According to r2SCAN, Rb2K3TeO6 (space group C2/m) has a volume per atom of 18.8 Å^3/atom.

At the r2SCAN level, tetragonal intermetallic NbNi6Al (space group P4/mmm) shows a volume per atom of 11.5 Å^3/atom.

According to r2SCAN, SrCu3 (space group Pmmn) has a volume per atom of 19.6 Å^3/atom.

According to r2SCAN, Zr3Pd2Ga4 (space group C2/m) has a volume per atom of 17.4 Å^3/atom.

At the r2SCAN level, monoclinic intermetallic Zr3Fe2Ga4 (space group C2/m) shows a volume per atom of 17.0 Å^3/atom.

At the r2SCAN level, CaAu11In (space group C2/m) shows a volume per atom of 19.4 Å^3/atom.

According to r2SCAN, tetragonal intermetallic Mg6CuZn (space group I4/mmm) has a volume per atom of 19.4 Å^3/atom.

According to r2SCAN, cubic intermetallic CuInSn (space group F-43m) has a volume per atom of 21.3 Å^3/atom.